DD-RSH-CAM gives SrCaSnO4 (Cmcm) a calculated min. direct gap of 5.868 eV. PBEsol predicts that MgSnTe$_{2}$ (P4/nmm) has an elastic tensor component C$_{44}$ of 19.72 GPa, a Hill-averaged Poisson ratio of 0.242, a longitudinal wave velocity of the polycrystalline aggregate of 3.907 km/s, a speed of sound (shear waves, polycrystal) of 2.280 km/s and a Debye temperature from elastic wave velocities of 245.9 K. r2SCAN gives In$_{2}$Hf$_{2}$O$_{7}$ (C2/m) a formation energy of -2.81 eV atom⁻¹. HSE06 gives SrGeF (R$\bar{3}$m) (+2.25% shear strain between [1-100] and [11-20]) a calculated bandgap energy of 1.09 eV. HSE06 predicts that Cs2CuIrCl6 (Fm-3m) has a V/N of 25.2 Å3/atom. HSE06 gives TaCr4Al3 (P4/mmm) a net spin moment of 1.24 Bohr magnetons per atom. HSE06 gives Li$_{2}$CuTaSe$_{2}$S$_{2}$ (Fmm2) an effective mass of electrons of 0.58 m_0. HSE06 gives Pt$_{7}$Cu (Fm$\bar{3}$m) (+1% uniaxial strain along [111]) a DOS within ~0.2 eV of E$_{F}$ of 0.668 states/eV per atom. PBEsol predicts that MgCdS$_{2}$ (P4/mmm) (at 3 GPa) has a V/N of 18.1 Å3/atom. HSE06 predicts that Sr$_{3}$PbH$_{2}$ (Cmcm) has a V/N of 27.6 Å3/atom. PBEsol predicts that Ag7Mg (Fmmm) has a formation energy of -0.09 eV atom⁻¹. r2SCAN+rVV10 gives Ga$_{5}$Al$_{3}$N$_{7}$As (P3m1) a formation energy of -0.89 eV atom⁻¹. LDA gives As$_{2}$Se$_{3}$ (P$\bar{3}$m1) a bulk modulus B$_{0}$ of 46 GPa. Experiment gives As2Se3 (amorphous) a bulk modulus of 14 GPa. LDA predicts that PdRu$_{6}$Sn$_{4}$ (P3m1) has a DOS within ~0.4 eV of E$_{F}$ of 1.022 states/eV per atom, a largest on-site spin moment of 0.000 μB and a spin polarization near the Fermi level of -3.16 %. r2SCAN+rVV10 predicts that In2TiTe3 (P21/m) has a formation energy of -0.51 eV atom⁻¹. MACE-MPA-0 (machine-learned potential) gives ScAlO$_{3}$ (P2$_{1}$/m) a formation energy of -3.44 eV atom⁻¹. r2SCAN predicts that In$_{5}$Ga$_{3}$As$_{8}$ (C2/m) has an average distance from the As site to its 6 nearest neighbors of 2.779 Å. r2SCAN+rVV10 gives Zr$_{5}$Se$_{6}$Te$_{4}$ (P$\bar{3}$m1) (+1% biaxial strain in the (0001) plane) a V/N of 28.1 Å3/atom. PBEsol gives MnTiCl$_{6}$ (R$\bar{3}$) an elastic tensor component C$_{44}$ of 27.02 GPa, a largest on-site spin moment of 4.269 μB, a Hill-averaged Poisson ratio of 0.177, a longitudinal wave velocity of the polycrystalline aggregate of 4.356 km/s, a speed of sound (shear waves, polycrystal) of 2.727 km/s and a Debye temperature from elastic wave velocities of 320.9 K. HSE06 predicts that YCu2GeP (I4mm) (remark: without LO-TO splitting) has an ω$_{max}$(Γ) of 368 cm⁻¹. r2SCAN gives RhCo$_{3}$Ni$_{2}$Ga$_{6}$ (I4/mmm) (+3% biaxial strain in the (110) plane, other dimensions held) a mean nearest-neighbour distance of 2.556 Å, a minimum first-shell coordination distance d$_{min}$ of Co of 2.548 Å and a maximum first-shell bond length around cobalt of 2.586 Å. HSE06 predicts that CdHgZn$_{2}$S$_{4}$ (Pm) has a calculated bandgap energy of 1.96 eV. LDA+SOC gives W3Mo3Pt2 (P-4m2) (+2.4% biaxial strain in the (001) plane) a DOS within ~0.2 eV of E$_{F}$ of 0.900 states/eV per atom. r2SCAN gives Nb$_{3}$Se$_{4}$ (P6$_{3}$/m) a bulk modulus B$_{0}$ of 78 GPa. r2SCAN gives RhCo2Cu2Al (Imm2) a density ρ of 8.401 g/cm^3, a mean nearest-neighbour distance of 2.420 Å, a lattice parameter a of 4.153 Å, a unit cell dimension b of 4.904 Å, a unit-cell parameter c of 7.276 Å and an average distance from the Rh site to its 11 nearest neighbors of 2.578 Å. r2SCAN+rVV10 predicts that CrMn$_{2}$Br$_{6}$ (C2/m) has a net spin moment of 1.56 Bohr magnetons per atom. PBEsol predicts that SrRuO$_{3}$ (Pnma) (+3.38% shear strain between [010] and [100]) has a mean nearest-neighbour distance of 2.070 Å, a minimum first-shell coordination distance d$_{min}$ of Ru of 1.969 Å and a maximum first-shell bond length around ruthenium of 1.985 Å. HSE06 gives BaLa$_{2}$MgS$_{5}$ (I4/mcm) (+2% uniaxial strain along [110], other dimensions held) a calculated min. direct gap of 2.357 eV. PET-OMat-S (machine-learned potential) predicts that La$_{2}$Fe$_{17}$ (R$\bar{3}$m) has a formation energy of 0.06 eV atom⁻¹. GW (G₀W₀@r2SCAN) gives CdAl$_{4}$Se$_{7}$ (C2/c) a calculated bandgap energy of 2.16 eV. PBEsol+SOC gives CrNi$_{6}$Al (P4/mmm) (on the lattice of CrNi6Sn) a DOS within ~0.2 eV of E$_{F}$ of 1.052 states/eV per atom and a magnitude of the largest atomic orbital magnetic moment of 0.016 μB. PBEsol predicts that AgIn$_{5}$ (I4/mcm) has an isotropic shear modulus μ (Hill approximation) of 10.11 GPa, an isotropic Young's modulus in the Voigt–Reuss–Hill (VRH) scheme of 28.43 GPa, an elastic tensor component C$_{11}$ of 72.00 GPa, an elastic tensor component C$_{12}$ of 36.03 GPa, an elastic tensor component C$_{13}$ of 40.36 GPa and an elastic tensor component C$_{33}$ of 78.98 GPa.